1. Mg4Co (Ibam): PET-OMat-S (machine-learned potential) (remark: without LO-TO splitting) highest phonon wavenumber at q = 0 (without LO–TO splitting) 269 cm-1
2. CoGaAl (No. 131): SevenNet-l3i5 (machine-learned potential) (remark: without LO-TO splitting) highest phonon wavenumber at q = 0 (without LO–TO splitting) 369 cm-1
3. Y3Lu3Al2N (Fmm2): PET-MAD-S 1.6 (machine-learned potential) (remark: without LO-TO splitting) highest phonon wavenumber at q = 0 (without LO–TO splitting) 446 cm-1
4. Mo2SSe3 (P3m1), -1.5% biaxial strain in the (0001) plane: r2SCAN+D3(BJ) (remark: without LO-TO splitting) highest phonon wavenumber at q = 0 (without LO–TO splitting) 446 cm-1
5. CdHg3S3Te (No. 160): LDA (remark: without LO-TO splitting) highest phonon wavenumber at q = 0 (without LO–TO splitting) 276 cm-1
6. Ca6Tl2O (Fm-3m): SevenNet-l3i5 (machine-learned potential) (remark: without LO-TO splitting) highest phonon wavenumber at q = 0 (without LO–TO splitting) 232 cm-1
7. IrPTe (No. 31): PBEsol (remark: without LO-TO splitting) highest phonon wavenumber at q = 0 (without LO–TO splitting) 415 cm-1
8. HfTiP (No. 189): PET-MAD-S 1.6 (machine-learned potential) (remark: without LO-TO splitting) highest phonon wavenumber at q = 0 (without LO–TO splitting) 410 cm-1
9. TiSn (No. 194): PBEsol (remark: without LO-TO splitting) highest phonon wavenumber at q = 0 (without LO–TO splitting) 280 cm-1
10. CdAlNO (Pmc21): MACE-MPA-0 (machine-learned potential) (remark: without LO-TO splitting) highest phonon wavenumber at q = 0 (without LO–TO splitting) 652 cm-1
11. V2Mn3CoPb2 (No. 160): PBEsol (remark: without LO-TO splitting) highest phonon wavenumber at q = 0 (without LO–TO splitting) 277 cm-1
12. PtNi2Cd4 (No. 166): SevenNet-l3i5 (machine-learned potential) (remark: without LO-TO splitting) highest phonon wavenumber at q = 0 (without LO–TO splitting) 189 cm-1
13. UZnGa (No. 194): PBEsol (remark: without LO-TO splitting) highest phonon wavenumber at q = 0 (without LO–TO splitting) 192 cm-1
14. SrZrIrAl (No. 216): PBEsol (remark: without LO-TO splitting) highest phonon wavenumber at q = 0 (without LO–TO splitting) 263 cm-1
15. Ti3Te2Se (No. 155): r2SCAN (remark: without LO-TO splitting) highest phonon wavenumber at q = 0 (without LO–TO splitting) 285 cm-1
16. LaCN2Cl (No. 11), biaxial ε_∥ = -2.4%, (001) plane: PBEsol (remark: without LO-TO splitting) highest phonon wavenumber at q = 0 (without LO–TO splitting) 2101 cm-1